Q: What does HISS give for an O vacancy near the interface of SiO2 on GaN(1-100) (5.4 Å into the amorphous SiO2 from interface 2, at a site bonded to 2 Si) (remark: one site in one model; shallow levels aren't counted)?
A: The stable defect charge at E_F − E_V = 0, with E_V that of GaN is 2 e and the stable charge state at the CBM of GaN is 0.00 e.